Calculated properties

- zinc blende GaN with Be on 4.17% of the cation sites and Ti on 4.17% of the cation sites, stress-free, one quasi-random Ga44Be2Ti2N48 cell: PBEsol (remark: not checked against measurements) total energy relative to the wurtzite structure 19.2 meV per formula unit
- α-cristobalite SiO2(101) with 4.9 Q³ silanols/nm², O atom (in C10H26MoN3O; bonded to H and Mo; accepting 2 H bonds from O, donating an H bond to O) of the adsorbed product of the step O-Mo(NtBu)2(NMe2)* + H2O → O-Mo(NtBu)(NHtBu)(NMe2)(OH)* (earlier: Mo(NtBu)2(NMe2)2 binds at O-H and loses NMe2 as HNMe2), areal coverage of 0.61 per square nanometer: r2SCAN+rVV10 (remark: the product may have lower forms) internuclear distance of the oxygen-hydrogen bond 0.97 Å, internuclear distance of the oxygen-molybdenum bond 2.13 Å, minimum H-to-acceptor distance in H-bonds accepted from oxygen donors 1.60 Å, H-bond distance between its own H and the accepting O atom 1.95 Å, perpendicular height above the outermost heavy atom of the adsorbate-free substrate 0.6 Å
- (V_O + 2H) defect near the interface of orthorhombic Hf0.5Zr0.5O2(100) on an amorphous SiO2 layer, at a depth of 5.7 Å in amorphous SiO2 from interface 1: TASK (remark: one site in one model; a metastable level in HSE06; the same calculation in HSE06 missed its lab check) position of the +1/0 level above the valence-band top of orthorhombic Hf0.5Zr0.5O2 0.10 eV
- elementary step CH2OH* → HCHO* + H* on D0₂₃-type ZrAl3(110) with Al termination: rev-vdW-DF2 (remark: this method missed its lab check) activation barrier relative to the adsorbed reactant 0.81 eV
- CH3CH2I* → C2H5* + I* on Rh(111) at a MeCp precoverage of 1.9 nm⁻², surface cell area 1.57 nm²: harmonic transition-state theory on RPBE//rev-vdW-DF2 log₁₀(k_−1/s⁻¹), reverse step, per site with θ = 1 for each reacting adsorbate, T = 300 °C -2.0
- vacancy-compensated Ca-doped wurtzite GaN (Ca on 18.8% of cation sites, vacancies on 6.25% of N sites), fully relaxed, single Ga39Ca9N45 SQS: PBEsol (remark: not checked against measurements) a lattice parameter 3.283 Å, c-axis length 5.283 Å
- free-standing (101) slab of tetragonal (P42/nmc) HfO2 with 5 cation layers, indices w.r.t. 3.6×3.6×5.2 Å cell, O swapped for 2 F on both sides, 2× per side per 45 Å²: LDA on r2SCAN+rVV10 geometries (remark: not checked against measurements; the bare film is only metastable; it may have no barrier to the lower form; only metastable) ΔE_rxn per O exchanged for 2 F (clean-slab reference, HF consumed, H2O formed, negative if favored) -2.206 eV
- clean Cu(111) surface, F atom (bonded to C; one of 3 alike) of intact adsorbed CF3I, areal coverage of 1.14 per square nanometer: RPBE ΔSCF on r2SCAN+rVV10 geometries (remark: not checked against measurements; a charge-transfer final state, so the main line may lie higher) F 1s BE shift (after adding the work function of the surface without adsorbates, reference: F attached to C in CF3I vapor) -2.25 eV
- Ni3Sn4 in C2/m, Ni3Sn4 prototype, axes b < c < a, β = 105°, pulled along [100] with the remaining stresses relaxed to zero: r2SCAN lowest phonon frequency at 12.5% tensile strain (small-supercell wavevectors, translational modes excluded, negative if imaginary) 0.55 THz
- (001)-oriented ferroelectric KNbO3 film (P4mm) sandwiched between short-circuited iridium-terminated IrAl(001) electrodes, 16 cation planes, NbO2/KO terminated (bottom/top), CsCl-type IrAl electrodes strained to the film, abrupt monodomain model, P pointing toward the top interface, planes counted from the interface P points away from: r2SCAN+rVV10 (remark: not checked against measurements; the electrode is strained by up to 6.1%) average cation Bader charge in cation layer 1 2.59 e, average cation Bader charge in cation layer 2 0.84 e, average cation Bader charge in cation layer 3 2.85 e, average cation Bader charge in cation layer 4 0.83 e, average cation Bader charge in cation layer 5 2.85 e, average cation Bader charge in cation layer 6 0.83 e
- NbSi2 (niobium disilicide) in P6222, gallium diffusion by exchange with a vacancy, substituting for Si, as a complex with a vacant Si site: r2SCAN (remark: not checked against measurements) solute–vacancy binding energy (positive = attractive) 0.04 eV
- amorphous In-Zn oxide (In:Zn = 1:2), O atom (neighbours Zn at 1.92 Å (which has 4 O), Zn at 1.94 Å (3 O), Zn at 2.05 Å (4 O), In at 2.14 Å (6 O); 2.52 Å from the defect) at an O vacancy (charge 0; the missing O was bonded to 2 In and 2 Zn; nearest metals Zn at 1.7 Å, In at 1.8 Å, In at 2.1 Å, Zn at 2.9 Å and Zn at 3.5 Å), 1 eV broadening, energy scale calibrated to ZnO's measured peak: r2SCAN with a full core hole (remark: not checked against measurements; a learned potential made the glass; it may ionize in a larger cell) oxygen K-edge photoabsorption cross section at peak 1 of 4 0.93 Mb, σ_abs at O K-edge peak 2 of 4 0.98 Mb, O K-edge XANES peak cross-section (peak 3 of 4) 0.86 Mb, photoabsorption cross-section σ at O K-edge peak 4 of 4 0.45 Mb
- Al2O3 on Al0.25Ga0.75N(0001), N atom (bonded to 2 Ga at 1.87 to 1.98 Å and 2 Al at 1.92 to 1.94 Å; 3.3 Å from the defect's centre; 4.1 Å into the Al0.25Ga0.75N from the interface at the Ga face (0001) of Al0.25Ga0.75N) at an N vacancy (charge +3; 4.0 Å into the Al0.25Ga0.75N from the interface at the Ga face (0001) of Al0.25Ga0.75N) in a stack: PBEsol ΔSCF on HSE06 geometries (remark: atoms' shifts narrowly missed their lab check; one small model of the interface; the glass has partly ordered) N 1s binding energy shift with respect to the same atom without the defect 1.28 eV, N 1s binding-energy shift excluding final-state screening, vs. the same atom with no defect 1.43 eV, contribution of final-state screening to the nitrogen 1s XPS shift compared with the same atom without the defect -0.15 eV
- regular Si-Si bond with added H and F near the interface of SiO2 on Si(001) (model 2), Si side of interface 1, d = 1.9 Å: HSE06 (remark: one site in one model; shallow levels aren't counted) stable defect charge state q from VBM to CBM of Si 0.00 e
- bare silicon (100) with p(2×2) dimer buckling, one impact of a neutral 50 eV Ne atom, normally incident, aimed 1.79 Å from a top-layer Si atom and 0.84 Å from one 1.4 Å deep, substrate temperature 0 K, depths relative to the highest substrate atom, negative above it: r2SCAN molecular dynamics (remark: one trajectory, not a mean) projectile–nearest-atom separation at 17.9 fs 1.22 Å, projectile–nearest-atom separation at 19.4 fs 1.26 Å, projectile–nearest-atom separation at 47.3 fs 1.84 Å, projectile–nearest-atom separation at 101.3 fs 1.92 Å, projectile–nearest-atom separation at 299.3 fs 2.50 Å, projectile–nearest-atom separation at 542.3 fs 2.74 Å
- monoclinic ZrO2 in P21/c, Ge on Zr's site next to Si on Zr's site, charge -2, atom: Ge with 3 O at 1.89 to 2.32 Å, part of the defect: HSE06 ΔSCF on r2SCAN geometries (remark: such values missed their lab check) Ge 2p core-level binding energy shift relative to substitutional Ge on the Zr site in charge state 0 -1.72 eV
- the aqueous oxidation of the Ge-H bond of GeH(SiH3)2-H (a cluster model of SiGe) by ClO⁻, 3 further explicit waters, etchant at 1 mol/L, one-step oxidation: r2SCAN-D4/SMD//B3LYP-D4 (remark: this method missed its lab check; the change with temperature is unreliable; B3LYP-D4 and ωB97M-V disagree, so the saddle may be misplaced; only the oxidant's O transfer was searched, and its Cl transfer may be much faster; ωB97M-V's barriers for Ge and SiGe are far above those from measured etch rates) log10 of the per-bond transition state theory rate in s⁻¹ at 80 °C in 1 M etchant 0.2
- amorphous oxide with a metal composition of In:Ga:Zn = 2:1:1, nearest metal to an H on metal at interstitial H (charge -1): HSE06 ΔSCF on r2SCAN geometries (remark: not checked against measurements; a learned potential made the glass; some sites aren't minima in HSE06; some sites include a lasting rearrangement of the glass; most sites probably have a lower form) dispersion (1 s.d.) of indium 3d core-level shifts among the 14 such sites occupied by indium 0.24 eV
- InAs in F-43m, under a constant hydrostatic pressure of 8 GPa, in shear on (111) along [11-2], other stresses relaxed, stress and strain counted from the hydrostatic state: r2SCAN In-As bond length (most elongated bond of this type) under a shear strain of 17.5% 2.568 Å, In-As bond length (most elongated bond of this type) under a shear strain of 21% 2.572 Å, In-As bond length (most elongated bond of this type) under a shear strain of 24.5% 2.577 Å, In-As bond length (most elongated bond of this type) under a shear strain of 26.2% 2.579 Å, In-As bond length (most elongated bond of this type) under a shear strain of 28% 2.582 Å, In-As bond length (most elongated bond of this type) under a shear strain of 31.5% 2.588 Å
- zinc-blende InP in F-43m, Pt on In's site, in its lowest form at each charge: r2SCAN (remark: the spin is unsure) relaxation volume ΔV_rel of the 0 charge state -13.5 Å³, biaxial strain coefficient of the formation energy, (001) plane, tensile strain positive, charge state q = 0 52 meV/%, strain coefficient of the formation energy for uniaxial stress along [110], tension positive, charge state q = 0 26 meV/%
- an O vacancy near the interface of monoclinic ZrO2(001) on amorphous SiO2, 3.5 Å into the amorphous SiO2 from interface 2, at a site bonded to 2 Si: HISS (remark: one site in one model; a metastable level in HSE06; the same calculation in HSE06 missed its lab check) trap level Et(+1/0) above EV of monoclinic ZrO2 1.70 eV
- gaseous BH2Ph, name: phenylborane: G0W0@ωB97X-D3(BJ)//ωB97X-D3(BJ) binding energy of occupied level 1 counted down from the HOMO, degenerate levels counted once 9.5 eV, binding energy of occupied level 2 counted down from the HOMO, degenerate levels counted once 11.6 eV, binding energy of occupied level 3 counted down from the HOMO, degenerate levels counted once 12.0 eV, binding energy of occupied level 4 counted down from the HOMO, degenerate levels counted once 12.6 eV, binding energy of occupied level 5 counted down from the HOMO, degenerate levels counted once 12.8 eV, binding energy of occupied level 6 counted down from the HOMO, degenerate levels counted once 13.7 eV
- Ru in P63/mmc, Al-Ti pair (Al on Ru's site and Ti on Ru's site), 96-site supercell, 2.77 Å apart, on lattice sites 2.65 Å apart, sharing 4 host neighbours: r2SCAN (remark: this method missed its lab check on indium's pairs in Cu and Ag; may not be converged with the k-mesh) Eb (positive if bound) -0.025 eV
- octafluorocyclobutane adsorbed on bare Al(111), adsorbed without dissociation, 0.91/nm²: rev-vdW-DF2 (remark: the same calculation in r2SCAN+rVV10 missed its lab check) energy of adsorption, negative when adsorption is favorable -0.26 eV
- ligand-exchange pathway from SiH2I2 + BCl3 to SiHClI2 + BHCl2 in the gas phase: CCSD(T)//ωB97X-D3(BJ) (remark: not checked against measurements) ΔrH(298 K) -15.6 kJ/mol
- NiAl in Pm-3m, He migration by the interstitial mechanism, at the highest saddle for diffusion in three dimensions, He next to 2 Ni and 3 Al: r2SCAN vibrational quantum of He for the lower of two modes orthogonal to the reaction coordinate (rigid host) 56 meV, upper local-mode energy ħω_⊥ of helium transverse to the path (frozen host) 61 meV
- tetragonal (P42/nmc) ZrO2 with Sr on 6.25% of the cation sites and compensating vacancies on 3.12% of the O sites, clamped to the polar phase's (001) plane at -2% biaxial strain, in its own lowest orientation, one quasi-random Zr30Sr2O62 cell: r2SCAN (remark: the same calculation in r2SCAN+rVV10 missed its lab check) film energy relative to the polar orthorhombic phase (Pca2_1) film -8.9 meV per formula unit
- polar orthorhombic Hf0.25Zr0.75O2 (space group 29) with cation-site Al at 6.25% and compensating O vacancies on 1.56% of the O sublattice, zero stress, single Zr23Hf7Al2O63 SQS, single domain, axis 1 ∥ long axis, axis 3 ∥ P (fluorite reference): r2SCAN+rVV10 (remark: not checked against measurements) elastic constant C11 323 GPa, elastic constant C22 388 GPa, elastic constant C33 396 GPa, elastic constant C23 132 GPa, elastic constant C13 99 GPa, elastic constant C12 127 GPa
- amorphous Ga2O3, O atom (bonded to 3 Ga; 3.74 Å from the defect) at an O vacancy (charge 0; the missing O was bonded to 3 Ga; nearest metals Ga at 1.6 Å, Ga at 1.8 Å, Ga at 2.1 Å, Ga at 3.1 Å and Ga at 3.3 Å): r2SCAN (remark: such values missed their lab check; a learned potential made the glass) C_Q (e²qQ/h) of ¹⁷O 5.86 MHz, EFG tensor asymmetry 0.69
- the aqueous oxidation of the Si-H bond of Si-H at a corner of a ten-atom cage cut from silicon and capped with H, as on a (111) face (a cluster model of silicon) by H2SO5, 3 further explicit waters, etchant at 1 mol/L, its parts already together, one-step oxidation: ωB97M-V/C-PCM//B3LYP-D4 (remark: this method missed its lab check; B3LYP-D4 and ωB97M-V disagree, so the saddle may be misplaced; probably too high, as this functional overestimates saddles with a long O-O bond) overall free-energy barrier ΔG‡ (25 °C, largest climb from the reactants or any earlier minimum) 145.1 kJ/mol, log10 of the reaction rate per bond in 1/s from the Eyring equation at 25 °C with the preassociated etchant complex at 1 M -12.6
- MoC (molybdenum monocarbide) in P-6m2, rhodium hopping between interstitial positions: r2SCAN (remark: not checked against measurements) in-plane migration barrier, (001) plane 1.04 eV, Em (3D), upper bound 2.82 eV, highest saddle-point energy along the Rh diffusion path relative to bulk Rh 9.99 eV, relative energy of the true interstitial configuration, referenced to the most stable configuration with the atom on a host site 0.43 eV, migration barrier for purely interstitial diffusion, without occupying a host lattice site 2.39 eV
- indium zinc oxide (amorphous, 2 In per 1 Zn), O atom (bonded to 2 In and 2 Zn; 2.63 Å from the defect) at interstitial H (charge -1; as H on metal; nearest metals In at 2.0 Å, In at 2.1 Å, In at 2.8 Å, In at 3.0 Å and Zn at 3.0 Å): HSE06 on r2SCAN geometries (remark: such values missed their lab check; a learned potential made the glass; usually not the lowest form at this charge; includes a lasting rearrangement of the glass) C_Q (e²qQ/h) of ¹⁷O 2.98 MHz